Computed values

When a neutral Se vacancy (next to 2 Ti and 1 Zr) in a sheet of ZrTi3Se8 (36-atom cell) is calculated with SCAN+rVV10 (remark: doubtful: the moment doesn't fit the electron count, so bands are partly filled on this k-mesh), the total magnetic moment per cell is 1.006 Bohr magnetons and the max. atomic spin moment m$_{s}$ is 0.265 Bohr magnetons.

When CsKHgTe in P4$_{2}$22, No. 93 is calculated with hybrid DFT (HSE06), the mass density is 4.967 g/cc, the ⟨d$_{NN}$⟩ is 3.689 Å, the length of lattice vector a is 8.719 Å, the unit-cell parameter c is 8.800 Å and the avg. distance from K to its 8 NNs is 3.694 Å.

We ran HISS on K$_{5}$H$_{4}$F in Immm, No. 71 and found that its theoretical lowest direct band-gap energy E$_{dir}$ is 5.291 eV and its hole effective mass (harmonic mean over directions) is 1.807 m₀.

When NaBaSrO$_{6}$I in F$\bar{4}$3m, No. 216 is calculated with DFT (PBEsol) (remark: doubtful: the cell and its end members may not have kept one structure), the alloy formation enthalpy from the Fm$\bar{3}$m parent compounds NaBa$_{2}$O$_{6}$I and NaSr$_{2}$O$_{6}$I is 5.402 meV/atom.

When a neutral silicon vacancy (VSi) in Zr$_{2}$Cr$_{3}$Si in P6$_{3}$/mmc, No. 194 (36-atom supercell, referenced to the pure elements) is calculated with r2SCAN+SOC (remark: doubtful: it includes the strain energy of another functional's geometry), the ΔE$_{f}$ is 4.9 eV.

When gallium substituting for aluminum (GaAl) (site 1 of 2) in MgFeRh$_{4}$Al$_{2}$ in P4/mmm, No. 123 (1 out of 8) is calculated with r2SCAN+rVV10, the density of states within about 0.4 eV of the Fermi energy is 0.210 states/eV per atom, the spin polarization near the Fermi level is 4.50 %, the total magnetic moment per cell is 17.78 Bohr magnetons and the max. atomic spin moment m$_{s}$ is 3.431 Bohr magnetons.

When Cd substituting for Ag in Ag3Sn in Pm-3m (1 in 24) is calculated with hybrid DFT (HSE06), the density of states within about 0.4 eV of the Fermi energy is 0.263 states/eV per atom.

We ran PET-OMat-S (machine-learned potential) on TiNi$_{4}$Cu$_{3}$ in I4/mmm, No. 139 and found that its formation energy is -0.2 eV per atom.

We ran TM on molybdenum substituting for titanium (MoTi) in ilmenite NiTiO$_{3}$ in R$\bar{3}$, No. 148 (1 out of 8) (remark: not the ground state; doubtful) and found that its total magnetic moment per cell is 14 Bohr magnetons and its max. atomic spin moment m$_{s}$ is 1.593 Bohr magnetons.

When a neutral zinc antisite on the sodium site (ZnNa) in NaZnP in P6$_{3}$/mmc, No. 194 (24-atom supercell, referenced to the pure elements) is calculated with MACE-MPA-0 (machine-learned potential), the ΔE$_{f}$ is 1.8 eV.

We ran HISS on the (100) facet of PdCu$_{8}$ in I4/mmm, No. 139 (11.5-Å-thick slab) (remark: doubtful: it includes the strain energy of another functional's geometry) and found that its specific surface energy is 1.5 J/m^2.

We ran PET-OMAD-S (machine-learned potential) on the (11$\bar{2}$0) facet of ordered Cd$_{0.8}$Hg$_{0.2}$S$_{0.2}$Te$_{0.8}$ in R3m, No. 160 (6.8-Å-thick slab) and found that its specific surface energy is 0.2 J/m^2.